Relaxed structures from a DFT study of interstitial H at the perfect screw dislocation in ZnTe (F-43m)

They can include metastable forms and reference structures, such as a clean host or a free molecule. Learned potentials proposed many of the starting structures, and made any amorphous part.

The host after the guest has left (288 Te and 288 Zn atoms), relaxed in r2SCAN:
576
Lattice="22.9788 -21.1906 2.1604 22.2197 21.1906 -2.162 0 0 17.2967" pbc="T T T"
Zn 32.447 11.057 -1.01
Te 14.892 10.08 -0.882
Zn 14.906 7.433 -0.76
Te 29.926 10.23 -0.791
Zn 17.396 10.952 -0.704
Te 17.397 13.591 -0.704
Zn 27.392 14.603 -0.664
Te 19.929 6.568 -0.569
Te 27.428 6.682 -0.585
Te 22.411 10.135 -0.606
Zn 24.899 11.051 -0.628
Te 24.9 13.698 -0.582
Zn 19.88 14.51 -0.583
Zn 22.412 7.489 -0.532
Zn 19.951 3.923 -0.379
Te 19.864 17.152 -0.442
Zn 22.335 18.075 -0.392
Te 24.964 3.102 -0.318
Te 22.24 20.717 -0.104
Te 22.614 -0.475 0.05
Zn 25.063 0.468 0.026
Te 29.987 -0.421 0.107
Zn 17.654 0.371 0.055
Te 15.21 -0.558 0.151
Zn 22.712 -3.118 0.337
Te 6.103 3.156 0.343
Te 27.753 -3.946 0.442
Zn 30.264 -3.087 0.536
Zn 38.756 3.84 0.534
Zn 15.235 -3.174 0.562
Zn 8.552 4.102 0.641
Zn 35.873 0.369 0.78
Te 8.592 6.725 0.764
Te 32.828 -7.489 0.852
Te 36.204 3.024 0.887
Zn 12.748 -6.667 0.972
Te 12.745 -4.036 0.974
Zn 33.725 7.503 1.017
Te 11.116 10.148 1.018
Zn 35.353 -6.674 1.136
Te 35.376 -4.042 1.096
Zn 11.125 7.498 1.125
Te 33.711 10.153 1.11
Zn 13.635 10.982 1.246
Te 10.224 -7.484 1.257
Zn 37.894 -3.168 1.43
Te 13.684 2.944 1.41
Zn 31.127 4.121 1.428
Te 16.161 6.529 1.443
Te 31.186 6.737 1.35
Zn 28.662 11.1 1.396
Zn 16.146 14.485 1.446
Zn 7.663 -3.079 1.548
Te 18.656 10.078 1.476
Te 26.17 10.192 1.524
Te 28.67 13.745 1.468
Zn 16.17 3.868 1.633
Te 23.683 6.626 1.642
Zn 18.656 7.431 1.569
Zn 26.164 7.548 1.58
Zn 21.145 10.995 1.552
Te 21.145 13.642 1.578
Zn 23.63 14.557 1.595
Te 5.153 -3.937 1.662
Te 23.608 17.205 1.746
Te 21.234 3.049 1.82
Te 28.688 3.16 1.757
Zn 23.702 3.983 1.823
Te 7.422 -0.411 1.97
Zn 40.201 0.329 2.025
Te 37.829 -0.679 2.087
Zn 2.471 0.468 2.072
Te 18.911 -0.517 2.243
Te 26.314 -0.433 2.227
Zn 13.818 0.315 2.209
Zn 21.364 0.416 2.184
Zn 28.737 0.547 2.21
Zn 9.684 0.696 2.447
Te 21.596 -18.149 2.474
Zn 24.066 -17.214 2.456
Te 23.985 -3.99 2.523
Zn 18.972 -3.158 2.537
Zn 4.832 4.04 2.518
Te 24.055 -14.567 2.639
Zn 26.469 -3.079 2.562
Te 40.045 2.962 2.628
Zn 19.019 -13.768 2.72
Zn 26.539 -13.647 2.698
Zn 21.517 -10.201 2.727
Te 21.52 -7.551 2.696
Zn 24.008 -6.639 2.679
Te 16.497 -4.069 2.716
Te 19.026 -11.114 2.807
Te 26.549 -11 2.753
Te 29.058 -7.444 2.805
Zn 16.507 -6.707 2.829
Te 31.595 -3.903 2.777
Te 9.864 3.256 2.833
Te 16.521 -14.678 2.861
Zn 29.045 -10.094 2.882
Zn 14.011 -10.209 3.038
Zn 31.575 -6.571 2.966
Te 14.007 -7.567 3.098
Te 34.337 -0.449 3.125
Zn 34.983 4.004 3.084
Zn 11.504 -3.087 3.167
Zn 34.141 -3.104 3.207
Te 34.969 6.639 3.162
Te 36.616 -7.567 3.334
Te 12.391 6.582 3.343
Zn 32.447 11.062 3.313
Te 11.645 -0.495 3.439
Te 14.892 10.084 3.442
Zn 8.962 -6.572 3.464
Zn 12.437 3.929 3.459
Zn 29.916 7.593 3.541
Te 29.928 10.229 3.534
Te 8.975 -3.915 3.636
Te 32.415 3.291 3.581
Zn 14.906 7.435 3.564
Zn 17.396 10.956 3.618
Te 17.398 13.597 3.617
Te 39.109 -4.079 3.676
Te 27.432 6.682 3.741
Te 22.414 10.134 3.717
Zn 24.902 11.05 3.695
Te 24.903 13.697 3.741
Zn 19.883 14.511 3.742
Zn 27.395 14.601 3.659
Zn 32.205 0.733 3.799
Te 19.931 6.568 3.754
Zn 22.415 7.489 3.792
Zn 41.572 -3.164 3.895
Zn 3.869 -3.072 3.865
Te 17.478 2.997 3.86
Zn 19.953 3.923 3.945
Zn 27.429 4.046 3.911
Te 19.865 17.155 3.881
Zn 22.339 18.077 3.932
Te 24.971 3.103 4.009
Te 41.507 -0.517 4.18
Te 3.73 -0.427 4.195
Zn 6.164 0.542 4.187
Te 22.241 20.719 4.221
Zn 43.957 0.409 4.251
Te 22.621 -0.473 4.377
Te 30.008 -0.415 4.422
Zn 17.654 0.372 4.38
Zn 25.073 0.469 4.358
Te 15.21 -0.557 4.476
Te 25.347 -18.087 4.59
Zn 20.3 -17.282 4.675
Te 20.239 -4.033 4.711
Zn 22.716 -3.115 4.661
Te 6.102 3.156 4.666
Zn 22.781 -13.708 4.813
Te 27.761 -3.94 4.765
Te 20.293 -14.629 4.857
Te 27.81 -14.511 4.861
Te 22.787 -11.058 4.884
Zn 25.278 -10.145 4.906
Te 25.282 -7.495 4.856
Zn 20.259 -6.679 4.856
Zn 27.777 -6.595 4.938
Zn 15.236 -3.172 4.886
Zn 30.274 -3.088 4.865
Zn 38.752 3.842 4.857
Zn 17.772 -10.227 4.985
Te 17.77 -7.582 4.98
Zn 8.552 4.103 4.964
Zn 15.281 -13.75 5.063
Zn 30.296 -13.605 5.061
Te 30.311 -10.966 5.069
Te 8.592 6.725 5.087
Te 15.27 -11.101 5.17
Te 32.832 -7.482 5.179
Zn 35.706 0.436 5.18
Te 36.179 3.063 5.206
Zn 32.831 -10.136 5.297
Zn 12.749 -6.664 5.295
Te 12.745 -4.034 5.298
Te 11.116 10.149 5.342
Te 35.369 -4.023 5.418
Zn 11.126 7.498 5.449
Zn 33.715 7.54 5.37
Te 33.708 10.181 5.445
Zn 35.358 -6.669 5.456
Te 10.225 -7.48 5.58
Zn 13.634 10.985 5.569
Te 13.684 2.945 5.734
Te 31.186 6.743 5.686
Zn 28.665 11.099 5.721
Zn 37.867 -3.156 5.825
Zn 31.131 4.126 5.79
Te 16.16 6.529 5.766
Te 18.658 10.076 5.794
Te 26.172 10.192 5.849
Te 28.671 13.745 5.792
Zn 16.138 14.484 5.76
Zn 7.665 -3.08 5.87
Zn 18.656 7.429 5.89
Zn 26.166 7.548 5.905
Zn 21.146 10.994 5.874
Te 21.148 13.641 5.9
Zn 23.633 14.556 5.917
Te 5.155 -3.938 5.985
Zn 16.17 3.868 5.957
Te 23.685 6.626 5.966
Te 21.236 3.05 6.144
Te 28.697 3.161 6.091
Zn 23.704 3.984 6.148
Te 23.612 17.204 6.068
Te 37.846 -0.543 6.343
Te 7.421 -0.411 6.292
Zn 40.292 0.403 6.37
Zn 2.473 0.47 6.395
Zn 13.817 0.315 6.533
Zn 21.366 0.417 6.508
Zn 28.773 0.549 6.548
Te 18.913 -0.515 6.567
Te 26.341 -0.428 6.553
Te 21.607 -18.142 6.791
Zn 24.077 -17.209 6.776
Te 23.991 -3.985 6.847
Zn 9.683 0.696 6.77
Zn 4.832 4.04 6.842
Zn 18.974 -3.156 6.861
Zn 26.476 -3.074 6.888
Te 40.075 3.008 6.947
Te 24.059 -14.564 6.961
Zn 19.02 -13.765 7.043
Zn 26.543 -13.645 7.021
Te 21.523 -7.547 7.019
Zn 24.012 -6.635 7.003
Te 16.499 -4.065 7.039
Te 19.028 -11.11 7.13
Te 26.551 -10.998 7.076
Zn 21.52 -10.198 7.05
Te 29.058 -7.444 7.13
Te 31.589 -3.906 7.109
Te 16.52 -14.674 7.185
Zn 29.046 -10.094 7.207
Zn 16.511 -6.702 7.153
Te 9.862 3.256 7.157
Zn 31.574 -6.575 7.296
Zn 14.014 -10.199 7.365
Te 14.009 -7.559 7.423
Te 34.328 -0.471 7.448
Zn 35.027 4.036 7.436
Zn 11.505 -3.086 7.492
Zn 34.133 -3.127 7.545
Te 34.978 6.662 7.496
Te 36.609 -7.561 7.659
Te 12.39 6.581 7.667
Zn 32.443 11.071 7.65
Zn 8.963 -6.571 7.789
Te 11.644 -0.494 7.763
Zn 12.436 3.929 7.782
Te 14.89 10.084 7.765
Te 32.451 3.315 7.933
Zn 14.905 7.435 7.887
Zn 29.914 7.596 7.875
Te 29.927 10.231 7.863
Zn 17.396 10.951 7.935
Te 17.399 13.591 7.926
Te 39.107 -4.068 8.008
Te 8.975 -3.914 7.96
Te 22.414 10.135 8.04
Zn 24.902 11.05 8.019
Zn 27.395 14.602 7.983
Te 19.931 6.568 8.077
Te 27.431 6.683 8.067
Zn 22.414 7.489 8.115
Te 24.903 13.697 8.064
Zn 19.883 14.509 8.061
Zn 41.582 -3.156 8.214
Zn 3.873 -3.072 8.187
Zn 32.269 0.77 8.239
Te 17.477 2.997 8.183
Zn 27.43 4.046 8.242
Te 19.87 17.153 8.198
Te 24.972 3.104 8.334
Zn 19.952 3.923 8.268
Zn 22.342 18.077 8.253
Te 41.513 -0.515 8.518
Te 3.732 -0.427 8.518
Zn 6.165 0.541 8.51
Te 22.245 20.718 8.546
Zn 36.589 0.319 8.639
Zn 43.966 0.417 8.578
Te 22.626 -0.471 8.698
Zn 17.653 0.373 8.703
Zn 25.079 0.469 8.678
Te 15.21 -0.557 8.799
Te 30.051 -0.405 8.757
Te 25.348 -18.086 8.914
Zn 20.335 -17.259 8.991
Te 20.241 -4.03 9.034
Zn 22.719 -3.113 8.984
Te 6.101 3.155 8.991
Zn 22.792 -13.698 9.136
Te 27.765 -3.933 9.091
Te 20.305 -14.612 9.179
Te 27.81 -14.511 9.184
Te 22.792 -11.05 9.208
Zn 25.282 -10.139 9.23
Te 25.285 -7.49 9.18
Zn 20.262 -6.675 9.179
Zn 15.236 -3.171 9.21
Zn 30.281 -3.086 9.207
Zn 38.765 3.879 9.186
Zn 17.778 -10.221 9.31
Te 17.773 -7.577 9.304
Zn 27.78 -6.589 9.264
Zn 8.55 4.101 9.289
Zn 15.291 -13.738 9.392
Zn 30.296 -13.607 9.385
Te 30.309 -10.968 9.394
Te 36.284 2.95 9.428
Te 8.59 6.723 9.412
Te 15.275 -11.091 9.494
Te 32.829 -7.487 9.506
Zn 32.829 -10.139 9.622
Zn 12.749 -6.662 9.621
Te 12.746 -4.032 9.623
Zn 33.716 7.536 9.709
Te 11.113 10.144 9.667
Zn 35.353 -6.661 9.787
Te 35.349 -4.024 9.767
Zn 11.124 7.495 9.773
Te 33.71 10.176 9.775
Te 10.224 -7.474 9.91
Zn 13.63 10.981 9.894
Te 31.185 6.742 10.017
Zn 28.661 11.102 10.048
Te 13.683 2.944 10.057
Zn 31.137 4.123 10.137
Te 16.159 6.529 10.089
Te 18.656 10.075 10.115
Te 28.669 13.747 10.118
Zn 16.142 14.448 10.08
Zn 37.86 -3.188 10.17
Zn 7.666 -3.08 10.195
Zn 18.655 7.428 10.213
Zn 26.162 7.55 10.23
Te 26.169 10.193 10.174
Zn 21.144 10.994 10.196
Te 21.146 13.641 10.221
Zn 23.631 14.556 10.24
Te 5.156 -3.937 10.309
Zn 16.169 3.868 10.28
Te 23.682 6.627 10.29
Te 28.698 3.16 10.417
Te 23.611 17.204 10.391
Te 21.233 3.051 10.467
Zn 23.701 3.984 10.47
Te 7.422 -0.412 10.616
Te 37.852 -0.593 10.702
Zn 40.282 0.363 10.73
Zn 2.476 0.469 10.719
Zn 21.365 0.417 10.828
Te 18.912 -0.516 10.89
Te 26.341 -0.428 10.874
Zn 13.817 0.315 10.857
Zn 28.776 0.544 10.868
Te 21.609 -18.138 11.118
Zn 24.079 -17.209 11.103
Zn 9.683 0.695 11.094
Te 23.991 -3.984 11.171
Zn 18.974 -3.156 11.184
Zn 26.475 -3.074 11.213
Zn 4.83 4.039 11.168
Te 24.059 -14.563 11.286
Zn 26.543 -13.646 11.346
Te 21.525 -7.543 11.344
Zn 24.013 -6.633 11.328
Te 40.072 2.99 11.27
Zn 19.038 -13.751 11.371
Te 26.548 -11 11.401
Zn 21.526 -10.192 11.376
Te 16.499 -4.066 11.364
Te 31.58 -3.92 11.439
Te 16.542 -14.651 11.509
Te 19.034 -11.1 11.455
Zn 29.043 -10.098 11.531
Te 29.051 -7.45 11.455
Zn 16.511 -6.703 11.478
Te 9.862 3.255 11.481
Zn 31.565 -6.581 11.622
Zn 14.015 -10.201 11.692
Te 14.009 -7.56 11.748
Te 34.268 -0.496 11.712
Zn 35.053 3.919 11.716
Zn 11.504 -3.086 11.818
Te 34.991 6.578 11.789
Zn 34.11 -3.093 11.917
Te 36.605 -7.568 11.985
Te 12.389 6.579 11.992
Zn 32.443 11.067 11.978
Zn 8.961 -6.568 12.119
Te 11.644 -0.494 12.088
Zn 12.436 3.927 12.107
Te 14.89 10.079 12.089
Zn 14.904 7.432 12.211
Zn 29.909 7.598 12.199
Te 29.924 10.233 12.188
Te 39.128 -4.118 12.314
Te 8.974 -3.912 12.287
Te 32.457 3.263 12.251
Zn 17.398 10.942 12.262
Zn 24.898 11.052 12.343
Te 17.402 13.578 12.255
Zn 27.391 14.603 12.308
Te 19.928 6.569 12.402
Te 27.428 6.682 12.391
Zn 22.411 7.49 12.44
Te 22.41 10.136 12.365
Te 24.899 13.698 12.389
Zn 19.883 14.506 12.387
Zn 41.585 -3.165 12.534
Zn 3.872 -3.072 12.511
Te 17.476 2.997 12.507
Te 19.871 17.148 12.524
Zn 32.274 0.704 12.616
Zn 19.95 3.924 12.592
Zn 27.424 4.045 12.562
Zn 22.34 18.074 12.578
Te 24.966 3.103 12.656
Te 3.733 -0.428 12.842
Zn 6.166 0.541 12.835
Te 41.528 -0.531 12.855
Zn 43.969 0.411 12.906
Te 22.25 20.715 12.873
Te 22.62 -0.473 13.02
Zn 36.46 0.242 12.982
Zn 17.653 0.372 13.027
Zn 25.072 0.469 12.996
Te 15.21 -0.558 13.123
Te 30.016 -0.414 13.091
Te 25.346 -18.087 13.242
Zn 20.326 -17.269 13.324
Zn 22.715 -3.115 13.308
Te 6.101 3.155 13.316
Te 20.238 -4.033 13.359
Te 27.756 -3.94 13.417
Te 20.306 -14.619 13.507
Te 27.808 -14.513 13.51
Zn 22.791 -13.703 13.462
Te 22.79 -11.054 13.533
Te 25.281 -7.494 13.505
Zn 20.259 -6.679 13.504
Zn 15.236 -3.173 13.535
Zn 30.268 -3.084 13.527
Zn 38.753 3.855 13.51
Zn 17.773 -10.228 13.635
Zn 25.28 -10.143 13.555
Te 17.77 -7.582 13.629
Zn 27.776 -6.594 13.589
Zn 8.55 4.1 13.614
Zn 15.285 -13.754 13.714
Zn 30.294 -13.609 13.71
Te 30.306 -10.971 13.718
Te 8.59 6.722 13.737
Te 15.271 -11.105 13.819
Te 32.826 -7.493 13.828
Te 36.275 2.912 13.767
Zn 32.826 -10.143 13.947
Zn 12.748 -6.664 13.947
Te 12.745 -4.034 13.948
Zn 33.73 7.493 14.003
Te 11.114 10.142 13.991
Zn 35.347 -6.664 14.114
Te 35.362 -4.038 14.092
Zn 11.123 7.494 14.098
Te 33.714 10.145 14.088
Te 10.223 -7.477 14.236
Zn 13.632 10.977 14.218
Te 31.187 6.733 14.33
Zn 37.89 -3.176 14.437
Te 13.684 2.944 14.382
Zn 31.139 4.115 14.429
Te 16.16 6.528 14.414
Te 18.655 10.077 14.447
Zn 28.658 11.104 14.371
Te 28.668 13.748 14.442
Zn 16.147 14.448 14.406
Zn 7.663 -3.079 14.521
Zn 18.655 7.43 14.541
Te 26.167 10.194 14.497
Zn 21.143 10.994 14.523
Te 21.143 13.64 14.55
Te 5.153 -3.936 14.634
Zn 16.169 3.867 14.605
Te 23.68 6.626 14.614
Zn 26.16 7.55 14.553
Zn 23.629 14.556 14.567
Te 28.693 3.16 14.734
Te 23.608 17.204 14.719
Te 21.231 3.05 14.791
Zn 23.698 3.983 14.794
Te 7.421 -0.411 14.941
Te 37.779 -0.66 15.009
Zn 40.179 0.3 15.026
Zn 2.478 0.468 15.045
Te 18.91 -0.518 15.214
Te 26.317 -0.433 15.198
Zn 13.818 0.314 15.181
Zn 21.363 0.416 15.152
Zn 28.743 0.545 15.184
Te 21.602 -18.144 15.45
Zn 24.072 -17.212 15.431
Zn 9.683 0.695 15.419
Te 23.984 -3.989 15.496
Zn 18.972 -3.158 15.509
Zn 26.467 -3.078 15.536
Zn 4.829 4.039 15.493
Te 24.057 -14.566 15.612
Te 40.044 2.954 15.599
Zn 19.029 -13.761 15.695
Zn 26.541 -13.647 15.671
Te 26.549 -11 15.726
Zn 21.521 -10.198 15.7
Te 21.52 -7.548 15.669
Zn 24.009 -6.638 15.652
Te 16.497 -4.069 15.688
Te 16.535 -14.669 15.833
Te 19.03 -11.108 15.78
Te 29.056 -7.447 15.778
Zn 16.507 -6.707 15.802
Te 31.596 -3.904 15.755
Te 9.863 3.255 15.805
Zn 29.045 -10.095 15.855
Zn 31.571 -6.567 15.939
Zn 14.011 -10.21 16.014
Zn 35.022 3.891 16.019
Te 14.007 -7.568 16.072
Zn 11.504 -3.086 16.142
Te 34.346 -0.451 16.114
Te 34.984 6.56 16.111
Zn 34.136 -3.063 16.219
Te 36.611 -7.576 16.307
Te 12.39 6.58 16.317
Zn 8.96 -6.568 16.442
Te 11.645 -0.494 16.413
Zn 12.437 3.928 16.432
Zn 29.911 7.596 16.511
Te 39.133 -4.125 16.62
Te 8.973 -3.912 16.611
Te 32.432 3.243 16.555
Zn 3.869 -3.073 16.837
Te 17.477 2.996 16.832
Zn 41.578 -3.168 16.861
Zn 32.236 0.67 16.862
Zn 27.421 4.045 16.879
Te 41.51 -0.531 17.153
Te 3.733 -0.428 17.169
Zn 43.952 0.404 17.221
Zn 6.166 0.541 17.161
Te 25.345 -18.088 17.567
Zn 20.294 -17.288 17.653
Te 20.235 -4.036 17.684
Te 20.295 -14.633 17.831
Te 27.808 -14.512 17.835
Zn 22.781 -13.711 17.787
Te 25.279 -7.498 17.829
Zn 20.256 -6.682 17.829
Te 22.786 -11.06 17.857
Zn 25.276 -10.148 17.879
Zn 27.774 -6.599 17.911
Zn 15.276 -13.766 18.032
Zn 30.294 -13.608 18.034
Te 30.307 -10.969 18.042
Zn 17.768 -10.233 17.959
Te 17.767 -7.587 17.953
Te 15.267 -11.114 18.142
Zn 32.827 -10.14 18.269
